Relaxed structures from a DFT study of these cases:
- HfI4 adsorbed on a full inhibitor layer of aniline (bound by aniline → C6H6N* + ½ H2; 2.7 per nm²) on bare W(110)
- the reaction HfI4 → HfI3* + I* at a full inhibitor layer of aniline (bound by aniline → C6H6N* + ½ H2; 2.7 per nm²) on bare W(110)
- the reaction [C6H6N]* + HfI4 → I* + [C6H6N]HfI3* at a full inhibitor layer of aniline (bound by aniline → C6H6N* + ½ H2; 2.7 per nm²) on bare W(110)
- HfI4 adsorbed on a full inhibitor layer of aniline (bound by aniline → C6H6N* + ½ H2; 2.7 per nm²), less one molecule per cell, on bare W(110)
- the reaction HfI4 → HfI3* + I* at a full inhibitor layer of aniline (bound by aniline → C6H6N* + ½ H2; 2.7 per nm²), less one molecule per cell, on bare W(110)

They can include metastable forms and reference structures, such as a clean host or a free molecule. Learned potentials proposed many of the starting structures, and made any amorphous part.

A slab (C24H24HfI4N4W84), relaxed in r2SCAN+rVV10 with the first 42 atoms held:
141
Lattice="12.9382 0 0 -5.9863 11.47 0 0 0 27.5" pbc="T T F"
W 3.862 0.273 6
W 11.586 0.819 6
W 6.373 1.365 6
W 1.159 1.912 6
W 8.883 2.458 6
W 3.669 3.004 6
W -1.545 3.55 6
W 6.179 4.096 6
W 0.965 4.643 6
W 8.69 5.189 6
W 3.476 5.735 6
W -1.738 6.281 6
W 5.986 6.827 6
W 0.772 7.374 6
W 8.497 7.92 6
W 3.283 8.466 6
W -1.931 9.012 6
W 5.793 9.558 6
W 0.579 10.104 6
W -4.635 10.651 6
W 3.09 11.197 6
W 0 0 8.235
W 7.724 0.546 8.235
W 2.51 1.092 8.235
W 10.235 1.639 8.235
W 5.021 2.185 8.235
W -0.193 2.731 8.235
W 7.531 3.277 8.235
W 2.317 3.823 8.235
W 10.042 4.37 8.235
W 4.828 4.916 8.235
W -0.386 5.462 8.235
W 7.338 6.008 8.235
W 2.124 6.554 8.235
W -3.09 7.101 8.235
W 4.635 7.647 8.235
W -0.579 8.193 8.235
W 7.145 8.739 8.235
W 1.931 9.285 8.235
W -3.283 9.832 8.235
W 4.441 10.378 8.235
W -0.772 10.924 8.235
W 3.871 0.268 10.441
W -1.545 3.552 10.446
W 6.205 4.086 10.431
W 0.765 7.398 10.434
W 3.285 8.455 10.449
W 0.581 10.117 10.441
W 11.582 0.84 10.461
W 6.361 1.353 10.469
W 1.157 1.912 10.528
W 8.885 2.459 10.478
W 3.671 2.998 10.519
W 0.976 4.64 10.499
W 8.71 5.203 10.455
W 3.466 5.741 10.499
W -1.746 6.279 10.468
W 5.992 6.828 10.464
W 8.493 7.924 10.481
W -1.937 9.016 10.468
W 5.799 9.562 10.521
W -4.638 10.653 10.498
W 3.091 11.178 10.457
W 10.256 1.708 12.578
W 7.533 3.303 12.582
W -0.38 5.506 12.567
W 7.304 6.032 12.632
W -0.605 8.17 12.61
W -3.288 9.788 12.616
W 4.379 10.436 12.625
W 7.77 0.589 12.736
W 2.608 1.037 12.688
W 5.061 2.152 12.66
W -0.171 2.768 12.69
W 10.026 4.397 12.681
W 4.908 4.837 12.665
W 2.073 6.547 12.681
W -3.064 7.116 12.693
W 4.612 7.642 12.704
W 7.072 8.742 12.723
W 1.916 9.259 12.665
W -0.722 10.913 12.683
W 12.769 0.009 12.832
W 2.305 3.882 12.87
N 2.658 5.554 14.432
N 9.919 5.741 14.419
N 1.03 3.111 14.451
C 0.194 9.433 14.505
C -3.822 11.023 14.547
C 4.033 5.977 14.588
C -5.18 10.383 14.607
C 1.003 1.716 14.694
C 2.396 10.52 14.659
C 2.257 1.001 14.79
C 4.99 4.905 14.811
C 6.401 5.279 14.754
C 6.823 6.66 14.84
C 5.782 7.697 14.847
H -0.382 8.529 14.798
C 1.628 9.288 14.789
C 7.729 0.357 14.903
H 9.023 5.58 14.869
C 4.387 7.349 14.888
C -0.493 10.682 14.865
C 6.293 0.377 15.032
C -0.249 1.091 15.014
H 7.798 9.353 14.973
H 3.431 10.487 15.027
H -3.065 10.451 15.087
C 6.617 11.154 15.074
H 0.702 3.69 15.22
H 7.08 4.543 15.188
H 11.851 1.7 15.331
H 6.268 2.342 15.342
H 2.141 5.491 15.309
H 4.667 4.075 15.429
H 7.704 6.873 15.44
H 3.686 7.996 15.393
H 6.02 8.615 15.369
H -1.404 10.637 15.449
H 8.267 1.081 15.504
H 3.003 1.397 15.47
H -1.41 3.936 15.464
C -2.06 5.959 15.468
H 1.93 8.514 15.484
N 5.686 1.527 15.562
H 5.773 10.675 15.551
H -2.627 8.004 15.79
C -1.256 4.911 15.913
C -1.969 7.198 16.106
C -0.336 5.113 16.94
C -1.041 7.405 17.12
H 0.257 4.283 17.314
C -0.208 6.366 17.528
Hf 5.285 1.576 17.593
H -0.975 8.379 17.594
I 3.198 3.473 17.831
I 7.092 3.629 18.149
I -2.673 11.105 18.123
H 0.511 6.524 18.323
I 1.175 11.189 18.466

A slab (C24H24HfI4N4W84), relaxed in r2SCAN+rVV10 with the first 42 atoms held:
141
Lattice="12.9382 0 0 -5.9863 11.47 0 0 0 27.5" pbc="T T F"
W 3.862 0.273 6
W 11.586 0.819 6
W 6.373 1.365 6
W 1.159 1.912 6
W 8.883 2.458 6
W 3.669 3.004 6
W -1.545 3.55 6
W 6.179 4.096 6
W 0.965 4.643 6
W 8.69 5.189 6
W 3.476 5.735 6
W -1.738 6.281 6
W 5.986 6.827 6
W 0.772 7.374 6
W 8.497 7.92 6
W 3.283 8.466 6
W -1.931 9.012 6
W 5.793 9.558 6
W 0.579 10.104 6
W -4.635 10.651 6
W 3.09 11.197 6
W 0 0 8.235
W 7.724 0.546 8.235
W 2.51 1.092 8.235
W 10.235 1.639 8.235
W 5.021 2.185 8.235
W -0.193 2.731 8.235
W 7.531 3.277 8.235
W 2.317 3.823 8.235
W 10.042 4.37 8.235
W 4.828 4.916 8.235
W -0.386 5.462 8.235
W 7.338 6.008 8.235
W 2.124 6.554 8.235
W -3.09 7.101 8.235
W 4.635 7.647 8.235
W -0.579 8.193 8.235
W 7.145 8.739 8.235
W 1.931 9.285 8.235
W -3.283 9.832 8.235
W 4.441 10.378 8.235
W -0.772 10.924 8.235
W 3.875 0.276 10.446
W -1.545 3.553 10.444
W 6.2 4.078 10.438
W 0.765 7.399 10.433
W 3.283 8.454 10.449
W 0.584 10.115 10.436
W 11.584 0.842 10.459
W 6.358 1.354 10.472
W 1.158 1.915 10.526
W 8.886 2.458 10.475
W 3.671 3 10.528
W 0.975 4.642 10.498
W 8.709 5.202 10.453
W 3.466 5.739 10.5
W -1.747 6.28 10.467
W 5.991 6.826 10.464
W 8.492 7.924 10.48
W -1.938 9.015 10.465
W 5.8 9.56 10.521
W -4.638 10.652 10.497
W 3.094 11.177 10.451
W 10.258 1.709 12.575
W 7.543 3.301 12.574
W -0.382 5.507 12.566
W 7.304 6.034 12.625
W -0.605 8.17 12.608
W -3.291 9.785 12.611
W 4.38 10.435 12.616
W 7.779 0.581 12.722
W 2.604 1.041 12.681
W 5.072 2.139 12.737
W -0.173 2.771 12.687
W 10.029 4.397 12.682
W 4.909 4.83 12.671
W 2.07 6.549 12.678
W -3.064 7.116 12.693
W 4.607 7.648 12.702
W 7.07 8.738 12.727
W 1.913 9.265 12.673
W -0.725 10.905 12.667
W 12.768 0.011 12.827
W 2.299 3.887 12.87
N 1.021 3.11 14.449
N 2.659 5.56 14.431
N 9.915 5.739 14.419
C 0.169 9.449 14.523
C -3.837 11.022 14.532
C 4.032 5.992 14.583
C -5.195 10.381 14.601
C 0.987 1.714 14.685
C 6.405 5.314 14.742
C 2.362 10.553 14.692
C 2.242 0.999 14.776
C 4.997 4.931 14.812
C 6.82 6.699 14.826
C 5.77 7.726 14.838
H -0.405 8.548 14.82
C 1.602 9.319 14.804
C -0.532 10.7 14.822
C 6.248 0.423 14.856
C 7.698 0.393 14.877
H 9.016 5.583 14.867
C 4.377 7.366 14.882
C -0.263 1.09 15.014
H 7.787 9.352 14.971
H 6.246 2.4 15.15
H -3.078 10.447 15.068
H 3.392 10.525 15.065
C 6.602 11.153 15.068
H 0.688 3.687 15.218
H 7.087 4.586 15.181
N 5.582 1.622 15.258
H 11.835 1.698 15.328
H 2.139 5.507 15.307
H 4.685 4.108 15.442
H 7.7 6.911 15.428
H 3.671 8.009 15.388
H 5.998 8.643 15.366
H -1.428 10.677 15.431
H 8.196 1.129 15.497
H 2.975 1.396 15.468
H -1.386 3.956 15.462
C -2.069 5.968 15.47
H 1.915 8.535 15.483
H 5.757 10.674 15.543
H -2.672 8.002 15.798
C -1.247 4.933 15.913
C -2.002 7.205 16.114
C -0.33 5.149 16.94
C -1.079 7.426 17.129
H 0.279 4.329 17.309
Hf 5.248 1.544 17.361
C -0.225 6.403 17.532
H -1.03 8.4 17.605
I 3.262 3.48 17.813
I 7.164 3.496 17.928
I -2.737 11.135 18.037
H 0.489 6.572 18.328
I 1.066 11.124 18.326

A slab (C24H24HfI4N4W84), relaxed in r2SCAN+rVV10 with the first 42 atoms held:
141
Lattice="12.9382 0 0 -5.9863 11.47 0 0 0 27.5" pbc="T T F"
W 3.862 0.273 6
W 11.586 0.819 6
W 6.373 1.365 6
W 1.159 1.912 6
W 8.883 2.458 6
W 3.669 3.004 6
W -1.545 3.55 6
W 6.179 4.096 6
W 0.965 4.643 6
W 8.69 5.189 6
W 3.476 5.735 6
W -1.738 6.281 6
W 5.986 6.827 6
W 0.772 7.374 6
W 8.497 7.92 6
W 3.283 8.466 6
W -1.931 9.012 6
W 5.793 9.558 6
W 0.579 10.104 6
W -4.635 10.651 6
W 3.09 11.197 6
W 0 0 8.235
W 7.724 0.546 8.235
W 2.51 1.092 8.235
W 10.235 1.639 8.235
W 5.021 2.185 8.235
W -0.193 2.731 8.235
W 7.531 3.277 8.235
W 2.317 3.823 8.235
W 10.042 4.37 8.235
W 4.828 4.916 8.235
W -0.386 5.462 8.235
W 7.338 6.008 8.235
W 2.124 6.554 8.235
W -3.09 7.101 8.235
W 4.635 7.647 8.235
W -0.579 8.193 8.235
W 7.145 8.739 8.235
W 1.931 9.285 8.235
W -3.283 9.832 8.235
W 4.441 10.378 8.235
W -0.772 10.924 8.235
W 3.868 0.277 10.447
W 6.209 4.082 10.444
W 0.773 7.4 10.433
W -1.931 9.014 10.445
W 0.588 10.111 10.439
W 11.59 0.836 10.46
W 6.366 1.352 10.466
W 1.154 1.91 10.54
W 8.888 2.464 10.487
W 3.665 2.995 10.527
W -1.556 3.549 10.461
W 0.975 4.637 10.49
W 8.703 5.202 10.473
W 3.465 5.74 10.488
W -1.75 6.272 10.457
W 5.984 6.822 10.463
W 8.479 7.924 10.462
W 3.28 8.458 10.45
W 5.792 9.563 10.514
W -4.634 10.657 10.486
W 3.1 11.185 10.465
W 10.224 1.691 12.616
W 7.567 3.3 12.588
W 4.886 4.825 12.639
W -0.373 5.502 12.557
W 2.093 6.547 12.65
W -3.066 7.154 12.643
W -0.594 8.17 12.589
W -3.286 9.789 12.593
W 4.387 10.42 12.612
W 7.743 0.558 12.735
W 2.621 1.027 12.747
W 5.087 2.136 12.696
W -0.17 2.777 12.677
W 7.287 6.047 12.67
W 4.618 7.645 12.728
W 7.066 8.753 12.672
W 1.914 9.271 12.709
W -0.752 10.887 12.655
W 12.796 0.038 12.832
W 10.065 4.451 12.777
W 2.27 3.871 12.873
N 2.605 5.537 14.419
N -2.958 6.008 14.429
N 1.014 2.981 14.454
C 0.117 9.424 14.534
C 1.021 1.559 14.632
C 3.985 5.917 14.593
C -5.179 10.268 14.552
C -3.806 10.883 14.552
C 6.316 5.085 14.697
C 6.096 0.419 14.756
C 2.29 0.861 14.85
H 4.389 1.518 14.808
C 4.89 4.8 14.778
H -0.447 8.516 14.83
H 7.783 9.207 14.834
C 2.247 10.609 14.801
C -0.639 10.66 14.793
C 7.539 0.424 14.895
H -0.561 4.951 14.928
H 9.069 5.925 14.865
C 6.819 6.436 14.86
C 4.407 7.268 14.911
C 5.822 7.527 14.864
C 1.546 9.346 14.851
C -0.216 0.942 15.035
N 5.396 1.644 15.09
H 6.964 4.288 15.058
H -3.078 10.271 15.09
C 6.636 11.019 15.073
I 9.785 2.948 15.171
H 3.272 10.63 15.176
H 0.72 3.49 15.286
H 4.501 3.933 15.315
H 2.044 5.589 15.265
H 11.917 1.567 15.391
H 3.74 7.951 15.421
H 6.121 8.429 15.383
H 7.984 1.209 15.495
C -2.053 6.385 15.453
H 1.894 8.546 15.493
H 5.769 10.527 15.499
H -1.493 10.616 15.457
C -0.803 5.785 15.598
H 7.632 6.561 15.578
H 2.849 1.162 15.737
H -3.411 7.838 16.262
C -2.441 7.362 16.378
C 0.034 6.15 16.651
H 0.975 5.631 16.811
Hf 5.408 2.271 17.058
C -1.596 7.737 17.411
C -0.35 7.133 17.553
I 3.007 3.23 17.866
I 7.27 3.939 18.059
H -1.912 8.501 18.112
H 0.305 7.411 18.369
I -0.257 11.45 18.413

A slab (C24H24HfI4N4W84), relaxed in r2SCAN+rVV10 with the first 42 atoms held:
141
Lattice="12.9382 0 0 -5.9863 11.47 0 0 0 27.5" pbc="T T F"
W 3.862 0.273 6
W 11.586 0.819 6
W 6.373 1.365 6
W 1.159 1.912 6
W 8.883 2.458 6
W 3.669 3.004 6
W -1.545 3.55 6
W 6.179 4.096 6
W 0.965 4.643 6
W 8.69 5.189 6
W 3.476 5.735 6
W -1.738 6.281 6
W 5.986 6.827 6
W 0.772 7.374 6
W 8.497 7.92 6
W 3.283 8.466 6
W -1.931 9.012 6
W 5.793 9.558 6
W 0.579 10.104 6
W -4.635 10.651 6
W 3.09 11.197 6
W 0 0 8.235
W 7.724 0.546 8.235
W 2.51 1.092 8.235
W 10.235 1.639 8.235
W 5.021 2.185 8.235
W -0.193 2.731 8.235
W 7.531 3.277 8.235
W 2.317 3.823 8.235
W 10.042 4.37 8.235
W 4.828 4.916 8.235
W -0.386 5.462 8.235
W 7.338 6.008 8.235
W 2.124 6.554 8.235
W -3.09 7.101 8.235
W 4.635 7.647 8.235
W -0.579 8.193 8.235
W 7.145 8.739 8.235
W 1.931 9.285 8.235
W -3.283 9.832 8.235
W 4.441 10.378 8.235
W -0.772 10.924 8.235
W 3.87 0.284 10.449
W 6.205 4.078 10.446
W 0.769 7.395 10.428
W 3.283 8.457 10.444
W -1.936 9.013 10.443
W 0.586 10.108 10.428
W 11.592 0.839 10.465
W 6.366 1.349 10.472
W 1.156 1.914 10.541
W 8.893 2.465 10.482
W 3.667 3 10.527
W -1.554 3.551 10.465
W 0.973 4.638 10.493
W 8.704 5.204 10.469
W 3.466 5.737 10.489
W -1.754 6.271 10.46
W 5.985 6.823 10.46
W 8.478 7.927 10.465
W 5.792 9.566 10.517
W -4.634 10.66 10.49
W 3.099 11.187 10.465
W 10.234 1.703 12.619
W 7.563 3.311 12.566
W 4.891 4.815 12.649
W -0.377 5.504 12.561
W 2.091 6.548 12.646
W -3.066 7.156 12.645
W -0.595 8.173 12.585
W -3.29 9.795 12.602
W 4.39 10.421 12.625
W -0.758 10.875 12.637
W 7.741 0.545 12.687
W 2.636 1.043 12.736
W -0.166 2.776 12.685
W 7.287 6.049 12.66
W 4.616 7.645 12.719
W 7.064 8.754 12.681
W 1.916 9.25 12.682
W 12.797 0.035 12.834
W 5.113 2.125 12.771
W 10.05 4.448 12.788
W 2.27 3.878 12.877
N 2.606 5.559 14.416
N -2.958 6.013 14.43
H 8.193 1.278 14.544
N 1.015 3.005 14.464
C 0.141 9.429 14.533
C 6.171 0.423 14.616
C 1.032 1.585 14.64
C 3.987 5.943 14.577
C -5.131 10.287 14.573
C -3.765 10.925 14.565
C 6.31 5.126 14.702
C 2.328 10.55 14.703
C 2.313 0.909 14.841
C 4.89 4.827 14.796
C 6.815 6.479 14.842
C 5.817 7.567 14.842
H -0.432 8.536 14.849
C 1.574 9.323 14.825
C -0.597 10.681 14.765
C 7.627 0.373 14.917
H -0.57 4.943 14.92
H 9.074 5.932 14.879
C 4.402 7.298 14.894
H 7.841 9.234 14.874
C -0.195 0.954 15.044
N 5.639 1.728 14.979
H 6.955 4.34 15.083
H -3.024 10.334 15.106
H 3.353 10.54 15.089
C 6.674 11.03 15.087
I 9.78 2.969 15.249
H 4.681 1.618 15.32
H 0.699 3.51 15.29
H 2.043 5.632 15.259
H 11.928 1.562 15.408
H 4.549 3.997 15.405
C -2.039 6.399 15.442
H 3.737 7.976 15.412
H 6.108 8.471 15.363
H 1.907 8.527 15.48
H 5.82 10.536 15.534
H -1.417 10.687 15.471
C -0.793 5.79 15.581
H 7.629 6.611 15.556
H 2.909 1.248 15.689
H -3.378 7.871 16.247
C -2.409 7.393 16.356
C 0.056 6.158 16.623
Hf 6.925 1.467 16.807
H 0.988 5.626 16.79
C -1.548 7.777 17.372
C -0.307 7.162 17.511
I 6.996 3.924 18
I 8.994 0.164 18.099
H -1.845 8.558 18.062
I 4.863 0.366 18.23
H 0.358 7.447 18.317

A slab (C24H24N4W84), relaxed in r2SCAN+rVV10 with the first 42 atoms held:
136
Lattice="12.9382 0 0 -5.9863 11.47 0 0 0 25" pbc="T T F"
W 3.862 0.273 6
W 11.586 0.819 6
W 6.373 1.365 6
W 1.159 1.912 6
W 8.883 2.458 6
W 3.669 3.004 6
W -1.545 3.55 6
W 6.179 4.096 6
W 0.965 4.643 6
W 8.69 5.189 6
W 3.476 5.735 6
W -1.738 6.281 6
W 5.986 6.827 6
W 0.772 7.374 6
W 8.497 7.92 6
W 3.283 8.466 6
W -1.931 9.012 6
W 5.793 9.558 6
W 0.579 10.104 6
W -4.635 10.651 6
W 3.09 11.197 6
W 0 0 8.235
W 7.724 0.546 8.235
W 2.51 1.092 8.235
W 10.235 1.639 8.235
W 5.021 2.185 8.235
W -0.193 2.731 8.235
W 7.531 3.277 8.235
W 2.317 3.823 8.235
W 10.042 4.37 8.235
W 4.828 4.916 8.235
W -0.386 5.462 8.235
W 7.338 6.008 8.235
W 2.124 6.554 8.235
W -3.09 7.101 8.235
W 4.635 7.647 8.235
W -0.579 8.193 8.235
W 7.145 8.739 8.235
W 1.931 9.285 8.235
W -3.283 9.832 8.235
W 4.441 10.378 8.235
W -0.772 10.924 8.235
W -1.552 3.557 10.446
W 0.766 7.403 10.432
W 3.285 8.456 10.448
W 0.591 10.11 10.436
W 3.103 11.173 10.443
W 3.882 0.288 10.458
W 11.589 0.844 10.463
W 6.358 1.35 10.467
W 1.156 1.916 10.53
W 8.887 2.457 10.48
W 3.651 3.007 10.509
W 6.198 4.07 10.452
W 0.968 4.644 10.495
W 8.696 5.194 10.469
W 3.464 5.741 10.489
W -1.754 6.284 10.464
W 5.988 6.819 10.465
W 8.487 7.917 10.483
W -1.935 9.018 10.46
W 5.801 9.558 10.515
W -4.633 10.659 10.492
W 10.264 1.712 12.582
W 7.565 3.314 12.598
W 4.871 4.813 12.64
W -0.389 5.513 12.555
W 2.078 6.564 12.646
W -0.603 8.2 12.611
W -3.284 9.789 12.603
W 4.398 10.419 12.6
W 7.811 0.554 12.687
W 2.62 1.048 12.703
W -0.189 2.782 12.689
W 10.028 4.398 12.71
W 7.289 6.028 12.683
W -3.066 7.13 12.668
W 4.62 7.634 12.723
W 7.077 8.75 12.682
W 1.924 9.267 12.694
W -0.709 10.891 12.671
W 12.788 0.03 12.83
W 5.086 2.127 12.804
W 2.256 3.892 12.864
N 2.606 5.565 14.41
N 9.927 5.758 14.43
N 1.01 3.039 14.463
C 3.99 5.942 14.57
C 0.119 9.54 14.613
C -5.167 10.329 14.57
C -3.798 10.959 14.554
C 6.268 0.556 14.677
C 0.999 1.629 14.664
N 5.644 1.834 14.727
C 2.34 10.617 14.734
C 7.719 0.483 14.843
C 2.274 0.941 14.813
C 4.881 4.819 14.806
C 6.305 5.099 14.777
H 9.005 5.706 14.847
C 5.828 7.551 14.841
C 1.562 9.397 14.841
C -0.541 10.836 14.82
H -0.623 4.793 14.945
C 6.811 6.45 14.872
C 4.408 7.297 14.892
H 7.801 9.275 14.871
C -0.247 1.009 15.028
H -0.472 8.673 14.952
H -3.047 10.365 15.085
H 3.373 10.567 15.09
C 6.623 11.074 15.067
H 6.941 4.3 15.156
H 11.856 1.63 15.335
H 0.699 3.565 15.276
H 2.047 5.632 15.256
H 8.202 1.246 15.443
H 4.497 3.981 15.376
C -2.12 6.213 15.432
H 3.743 7.975 15.412
H 6.129 8.457 15.353
H -1.429 10.909 15.435
H 7.652 6.606 15.544
H 1.9 8.598 15.491
H 5.773 10.569 15.508
H 2.969 1.321 15.56
H 5.099 2.006 15.568
C -0.859 5.64 15.595
H -3.478 7.709 16.166
C -2.509 7.239 16.304
C -0.02 6.06 16.624
H 0.928 5.56 16.798
C -1.657 7.674 17.308
C -0.406 7.085 17.478
H -1.971 8.477 17.965
H 0.251 7.411 18.274

A slab (C24H24HfI4N4W84), relaxed in r2SCAN+rVV10 with the first 42 atoms held:
141
Lattice="12.9382 0 0 -5.9863 11.47 0 0 0 27.5" pbc="T T F"
W 3.862 0.273 6
W 11.586 0.819 6
W 6.373 1.365 6
W 1.159 1.912 6
W 8.883 2.458 6
W 3.669 3.004 6
W -1.545 3.55 6
W 6.179 4.096 6
W 0.965 4.643 6
W 8.69 5.189 6
W 3.476 5.735 6
W -1.738 6.281 6
W 5.986 6.827 6
W 0.772 7.374 6
W 8.497 7.92 6
W 3.283 8.466 6
W -1.931 9.012 6
W 5.793 9.558 6
W 0.579 10.104 6
W -4.635 10.651 6
W 3.09 11.197 6
W 0 0 8.235
W 7.724 0.546 8.235
W 2.51 1.092 8.235
W 10.235 1.639 8.235
W 5.021 2.185 8.235
W -0.193 2.731 8.235
W 7.531 3.277 8.235
W 2.317 3.823 8.235
W 10.042 4.37 8.235
W 4.828 4.916 8.235
W -0.386 5.462 8.235
W 7.338 6.008 8.235
W 2.124 6.554 8.235
W -3.09 7.101 8.235
W 4.635 7.647 8.235
W -0.579 8.193 8.235
W 7.145 8.739 8.235
W 1.931 9.285 8.235
W -3.283 9.832 8.235
W 4.441 10.378 8.235
W -0.772 10.924 8.235
W 3.871 0.284 10.449
W 6.204 4.079 10.446
W 0.768 7.395 10.428
W 3.283 8.456 10.444
W -1.936 9.013 10.444
W 0.587 10.107 10.427
W 11.592 0.839 10.466
W 6.367 1.35 10.472
W 1.157 1.914 10.541
W 8.893 2.464 10.481
W 3.667 3 10.527
W -1.555 3.551 10.465
W 0.972 4.637 10.492
W 8.704 5.204 10.47
W 3.466 5.737 10.49
W -1.754 6.271 10.46
W 5.985 6.823 10.46
W 8.478 7.927 10.465
W 5.792 9.566 10.517
W -4.633 10.66 10.491
W 3.099 11.186 10.465
W 10.234 1.701 12.618
W 7.562 3.311 12.566
W 4.891 4.815 12.648
W -0.377 5.502 12.562
W 2.092 6.547 12.646
W -3.066 7.156 12.646
W -0.594 8.171 12.585
W -3.29 9.794 12.602
W 4.391 10.418 12.625
W -0.757 10.875 12.637
W 7.741 0.543 12.684
W 2.637 1.044 12.735
W -0.164 2.774 12.686
W 7.286 6.052 12.664
W 4.618 7.645 12.72
W 7.065 8.755 12.681
W 1.919 9.25 12.679
W 12.796 0.033 12.837
W 5.114 2.124 12.773
W 10.05 4.447 12.787
W 2.27 3.879 12.878
N 2.608 5.561 14.417
N -2.956 6.012 14.43
H 8.196 1.271 14.536
N 1.017 3.006 14.466
C 0.138 9.427 14.533
C 6.172 0.421 14.617
C 1.032 1.587 14.642
C 3.99 5.943 14.577
C -5.132 10.29 14.572
C -3.766 10.927 14.564
C 6.31 5.12 14.705
C 2.327 10.544 14.707
C 2.313 0.91 14.84
C 4.889 4.823 14.796
C 6.818 6.472 14.843
C 5.823 7.562 14.842
H -0.437 8.535 14.849
C 1.571 9.319 14.825
C -0.598 10.679 14.765
C 7.628 0.368 14.916
H -0.576 4.93 14.922
H 9.076 5.93 14.878
C 4.407 7.297 14.894
H 7.839 9.235 14.871
C -0.196 0.956 15.045
N 5.641 1.725 14.98
H 6.954 4.332 15.084
H -3.026 10.333 15.103
H 3.352 10.532 15.094
C 6.673 11.032 15.087
I 9.775 2.967 15.249
H 4.684 1.616 15.325
H 0.698 3.512 15.29
H 2.046 5.633 15.261
H 11.928 1.566 15.409
H 4.544 3.994 15.404
C -2.036 6.395 15.441
H 3.744 7.975 15.416
H 6.116 8.466 15.362
H 1.904 8.517 15.473
H 5.82 10.538 15.536
H -1.416 10.686 15.472
C -0.794 5.779 15.581
H 7.634 6.603 15.555
H 2.912 1.248 15.686
H -3.368 7.875 16.245
C -2.401 7.391 16.354
C 0.057 6.143 16.624
Hf 6.936 1.472 16.804
H 0.985 5.604 16.792
C -1.538 7.772 17.37
C -0.301 7.149 17.511
I 7.006 3.927 18.003
I 9.006 0.169 18.096
H -1.831 8.555 18.059
I 4.878 0.365 18.229
H 0.364 7.431 18.317

A slab (C18H18HfI4N3W84), relaxed in r2SCAN+rVV10 with the first 42 atoms held:
128
Lattice="12.9382 0 0 -5.9863 11.47 0 0 0 27.5" pbc="T T F"
W 3.862 0.273 6
W 11.586 0.819 6
W 6.373 1.365 6
W 1.159 1.912 6
W 8.883 2.458 6
W 3.669 3.004 6
W -1.545 3.55 6
W 6.179 4.096 6
W 0.965 4.643 6
W 8.69 5.189 6
W 3.476 5.735 6
W -1.738 6.281 6
W 5.986 6.827 6
W 0.772 7.374 6
W 8.497 7.92 6
W 3.283 8.466 6
W -1.931 9.012 6
W 5.793 9.558 6
W 0.579 10.104 6
W -4.635 10.651 6
W 3.09 11.197 6
W 0 0 8.235
W 7.724 0.546 8.235
W 2.51 1.092 8.235
W 10.235 1.639 8.235
W 5.021 2.185 8.235
W -0.193 2.731 8.235
W 7.531 3.277 8.235
W 2.317 3.823 8.235
W 10.042 4.37 8.235
W 4.828 4.916 8.235
W -0.386 5.462 8.235
W 7.338 6.008 8.235
W 2.124 6.554 8.235
W -3.09 7.101 8.235
W 4.635 7.647 8.235
W -0.579 8.193 8.235
W 7.145 8.739 8.235
W 1.931 9.285 8.235
W -3.283 9.832 8.235
W 4.441 10.378 8.235
W -0.772 10.924 8.235
W 3.873 0.273 10.437
W 0.748 7.392 10.442
W 3.282 8.448 10.438
W 0.586 10.104 10.43
W 3.116 11.179 10.425
W 11.594 0.842 10.461
W 6.363 1.369 10.474
W 1.152 1.919 10.529
W 8.884 2.459 10.486
W 3.651 3.009 10.48
W -1.541 3.562 10.452
W 6.2 4.077 10.46
W 0.976 4.641 10.479
W 8.697 5.187 10.476
W 3.462 5.739 10.483
W -1.761 6.293 10.46
W 5.999 6.817 10.472
W 8.488 7.917 10.489
W -1.93 9.015 10.486
W 5.803 9.553 10.51
W -4.63 10.649 10.498
W 7.847 0.512 12.628
W 10.274 1.678 12.593
W 10.055 4.405 12.644
W -0.429 5.51 12.628
W 1.921 9.25 12.629
W -3.292 9.819 12.613
W 4.397 10.419 12.586
W 2.631 1.057 12.704
W 5.031 2.164 12.667
W -0.153 2.789 12.711
W 7.542 3.232 12.736
W 4.867 4.86 12.655
W 7.314 6.026 12.668
W 2.039 6.551 12.665
W -3.105 7.136 12.742
W 4.573 7.651 12.677
W -0.599 8.216 12.652
W 7.076 8.703 12.74
W -0.697 10.922 12.691
W 2.313 3.887 12.828
W 6.816 11.467 12.8
N 6.176 2.077 14.402
N 1.108 3.072 14.438
N 2.62 5.513 14.379
C 6.514 0.671 14.555
C 1.078 1.67 14.649
C 3.952 6.014 14.562
C -5.128 10.353 14.602
C -3.759 10.983 14.573
C 6.338 5.471 14.749
C 0.015 9.739 14.686
C 2.381 10.483 14.679
C 7.932 0.401 14.769
C 2.324 0.96 14.826
C 4.958 5.006 14.811
C 6.656 6.896 14.796
C 1.444 9.406 14.785
C -0.468 11.111 14.836
C -0.196 1.068 14.937
C 4.201 7.404 14.871
C 5.555 7.852 14.862
H 7.808 9.324 14.976
H 3.397 10.302 15.048
C 6.664 11.137 15.027
H -0.635 8.977 15.121
H -2.988 10.405 15.089
I 9.317 3.478 15.158
H 2.04 5.552 15.222
H 11.926 1.688 15.282
H 6.024 2.583 15.273
H 0.846 3.601 15.273
H 7.055 4.846 15.267
Hf -1.318 5.454 15.251
H 3.425 8.004 15.321
H 8.505 1.068 15.394
H 4.677 4.168 15.444
H 7.509 7.133 15.416
H 1.679 8.549 15.402
H 5.745 8.79 15.366
H 3.042 1.36 15.535
H 5.805 10.679 15.497
H -1.329 11.34 15.453
I -3.012 7.579 15.687
I 0.565 6.789 16.926
I -0.901 3.498 17.384
